Calculated properties

Task: estimate the result of a mean-field microkinetic model on rev-vdW-DF2 (worse than guessing on published processes) for thermal atomic layer deposition of Cu on Cu(111) using [CuI]3 and SiH(CH3)3 (doses: 10 Pa for 2 s then 100 Pa for 10 s, with 5 s purges) (remark: this model missed its lab check; growth may be false or begin too cold, as the functionals may put it too far downhill; rests on which adsorbates are assumed to crowd each other; the film may be impure; the window has gaps; near this end, growth may be false, as a reactant would probably just condense).
Answer: lower limit of the ALD temperature window (scanned from 50 to 400 °C) 100 °C

Q: What does optB88-vdW//rev-vdW-DF2 give for the reaction SiH3CH3* → SiH2CH3* + H* on Si-terminated C54-TiSi2(111) precovered with 10.3 Cl per nm² (1.36 nm² cell) (remark: the same calculation in rev-vdW-DF2 missed its lab check on clean surfaces' barriers; the layer has a lower arrangement that the search missed; the barrier may be too high, as the path starts above the reactants' lowest state; the surface itself rearranges; counts from the reactant's rearranged layer; the top may be too high, as its layer is in a higher form than the reactant's; may include a further rebuilding of the surface)?
A: The apparent activation energy relative to the gas-phase reactant is 1.31 eV.

Q: What does PBEsol give for zinc blende AlN co-doped with 37.5% Mg and 12.5% Mo on the cation sites (stress-free, Al24Mg18Mo6N48 SQS supercell, one configuration) (remark: not checked against measurements; an electronic state is unsure; a structure has almost no gap, so the k-mesh may be too coarse)?
A: The energy relative to the wurtzite-type (B4) structure is 6.2 meV per formula unit.

Q: What does r2SCAN+rVV10 give for initially bare monoclinic ZrO2(-111), after adsorbing 3.0 HCl per nm² (1.33 nm² cell) (remark: a rebuilt layer, which a real surface needn't reach)?
A: The ΔE_vac vs. the unmodified surface (referenced to the potential deep in the slab) is 0.36 eV.

Task: estimate the HSE06 on r2SCAN geometries result for an O atom (bonded to 1 In and 3 Zn; 3.78 Å from the defect) at an O vacancy holding one H (charge -1; as H on metal; the missing O was bonded to 1 In and 3 Zn; nearest metals Zn at 1.7 Å, Zn at 1.9 Å, In at 2.1 Å, Zn at 2.6 Å and Zn at 2.9 Å) in a-In-Zn-O (cation ratio In:Zn = 1:5) (remark: such values missed their lab check; a learned potential made the glass; it may ionize in a larger cell; metals trap two of the electrons, and in HSE06 such forms are almost never as stable as charge +1).
Answer: C_Q(¹⁷O) 1.81 MHz

Q: What does r2SCAN give for the recoil ejection of F from the surface of fluorinated α-Al2O3(0001), with 15.3 bridging F per nm², then modified (O replaced by 2 F: 0.7 per nm²) (F recoil perpendicular to and away from the surface, outermost site, 1 F–Al surface bond, cell area 1.37 nm², 0 K)?
A: The d(F–Al) for the bond to the surface before the kick is 1.63 Å, the Bader charge on the kicked F atom before the kick is -0.83 e and the average net atomic charge (Bader) per Al atom bonded to it before the recoil is applied is 2.53 e.

Q: What does DD-r2SCAN give for a N–Sc defect pair (N_O–Sc_Hf) in ferroelectric orthorhombic HfO2 (lowest formation energy configuration for each q) (remark: the supercell may bias an open shell's anisotropy; not checked against measurements)?
A: The lowest diagonal component of the elastic dipole tensor in its principal axes, for charge state +1 and a Fermi level at the valence band edge (positive if it swells the crystal) is 0.0 eV, the middle principal elastic dipole moment at charge +1, Fermi level at VBM (sign convention: positive expands the crystal) is 6.5 eV and the largest principal value of the elastic dipole tensor in charge state +1 with the Fermi level at the VBM (positive for lattice expansion) is 12.9 eV.

Task: estimate the LAK on r2SCAN geometries result for an O atom (bonded to 3 Ga; 2.83 Å from the defect) at an O vacancy holding two H (charge +2; as one H on metal and a hydroxyl; the missing O was bonded to 3 Ga; nearest metals Ga at 1.9 Å, Ga at 1.9 Å, Ga at 3.1 Å, Ga at 3.8 Å and Ga at 3.9 Å) in a-In-Ga-O (cation ratio In:Ga = 1:5) (remark: such values missed their lab check; a learned potential made the glass).
Answer: C_Q(¹⁷O) 3.57 MHz

Q: What does r2SCAN give for an O atom (bonded to 1 In and 2 Ga; 2.70 Å from the defect) at an O vacancy holding two H (charge +2; as one H on metal and a hydroxyl; the missing O was bonded to 1 In and 2 Ga; nearest metals Ga at 1.9 Å, In at 1.9 Å, Ga at 3.1 Å, Ga at 3.2 Å and Ga at 3.6 Å) in In-Ga-Zn oxide (amorphous, 2:3:1 metal atomic ratio) (remark: such values missed their lab check; a learned potential made the glass; includes a lasting rearrangement of the glass)?
A: The C_Q(¹⁷O) is 5.72 MHz and the quadrupolar asymmetry parameter η_Q is 0.34.

Task: estimate the ωB97M-V//r2SCAN+rVV10 result for the reaction Al* + 3 F* + 2 CH4(g) → Al vacancy + AlF(CH3)2(g) + 2 HF(g) at a top Al atom (originally bonded to 6 F) on sixfold-coordinated site on the α-AlF3 (01-12) surface (1.92 nm² supercell) (remark: r2SCAN+rVV10 missed its lab check on which materials etch).
Answer: overall ΔE per removed atom 9.19 eV

Task: estimate the PBE0-D3(BJ)/SMD//B3LYP-D4 with no outer waters and a literature proton hydration energy result for the aqueous equilibrium [Ce(C6H4O2)2(H2O)4]⁻ ⇌ [Ce(C6H4O2)2(OH)(H2O)]²⁻ + 2 H2O + H⁺ (ligand, in any protonation state: catecholate) (remark: the same calculation in ωB97M-V/SMD missed its lab check; the method's mean absolute error on like measurements is 4.1 log units).
Answer: pK_a at 25 °C 12.8

Task: estimate the r2SCAN result for a P interstitial defect (P_i) in NbSi2 (P6222, no. 180) (lowest-energy site, P coordinated by 4 Si and 4 Nb).
Answer: shortest phosphorus-silicon distance 2.24 Å, shortest phosphorus-niobium distance 2.66 Å and shortest distance from P to any Si site of the undistorted host lattice 1.71 Å